compound, symmetry, method, mean atomic volume [Å³/atom]
Pb₂NbSnO₆ (lead niobium tin oxide), P4/mmm, SevenNet-0 (machine-learned potential), 14.1